- amorphous LaAlO3, Zr on Al's site: HSE06 (remark: this method missed its lab check; a learned potential made the glass) standard deviation of the site distribution of vertical levels for the 0 to +1 transition, referenced to the valence band top 0.36 eV, standard deviation of the site distribution of vertical levels for the -1 to 0 transition, referenced to the valence band top 0.17 eV
- amorphous Ga2O3, O vacancy: HSE06 (remark: this method missed its lab check; a learned potential made the glass) standard deviation of the site distribution of vertical levels for the +1 to +2 transition, referenced to the valence band top 0.67 eV, standard deviation of the site distribution of vertical levels for the +1 to 0 transition, referenced to the valence band top 0.29 eV, standard deviation of the site distribution of vertical levels for the 0 to +1 transition, referenced to the valence band top 0.63 eV, standard deviation of the site distribution of vertical levels for the -1 to 0 transition, referenced to the valence band top 0.41 eV, standard deviation of the site distribution of vertical levels for the -2 to -1 transition, referenced to the valence band top 0.35 eV
- non-crystalline Si42.86N57.14, Au at the Si position (Au_Si): HSE06 (remark: this method missed its lab check in oxides; a learned potential made the glass) standard deviation of the site distribution of vertical levels for the 0 to -1 transition, referenced to the valence band top 0.83 eV, standard deviation of the site distribution of vertical levels for the -1 to -2 transition, referenced to the valence band top 0.82 eV, standard deviation of the site distribution of vertical levels for the -2 to -1 transition, referenced to the valence band top 0.70 eV, standard deviation of the site distribution of vertical levels for the -2 to -3 transition, referenced to the valence band top 0.79 eV, standard deviation of the site distribution of vertical levels for the -3 to -2 transition, referenced to the valence band top 0.34 eV
- amorphous ZrO2, Cl on O's site: HSE06 (remark: this method missed its lab check; a learned potential made the glass; only 2 of 6 sites gave a value) standard deviation of the site distribution of vertical levels for the 0 to +1 transition, referenced to the valence band top 0.06 eV
- non-crystalline Si33.33O66.67, electrons trapped by the film itself: HSE06 (remark: this method missed its lab check; a learned potential made the glass; HSE06 spreads holes too much in silica) standard deviation of the site distribution of vertical levels for the -1 to 0 transition, referenced to the valence band top 0.79 eV, standard deviation of the site distribution of vertical levels for the -2 to -1 transition, referenced to the valence band top 0.75 eV
- non-crystalline In40O60, S at the O position (S_O): HSE06 (remark: this method missed its lab check; a learned potential made the glass; often inside a band) standard deviation of the site distribution of vertical levels for the +1 to +2 transition, referenced to the valence band top 0.34 eV, standard deviation of the site distribution of vertical levels for the +1 to 0 transition, referenced to the valence band top 0.18 eV
- non-crystalline Al40O60, Ba at the Al position (Ba_Al): HSE06 (remark: this method missed its lab check; a learned potential made the glass; only 2 of 6 sites gave a value) standard deviation of the site distribution of vertical levels for the -1 to 0 transition, referenced to the valence band top 0.10 eV
- non-crystalline Hf16.67Si16.67O66.67, Ta at the Hf position (Ta_Hf): HSE06 (remark: this method missed its lab check; a learned potential made the glass; only 3 of 6 sites gave a value) standard deviation of the site distribution of vertical levels for the +1 to 0 transition, referenced to the valence band top 0.21 eV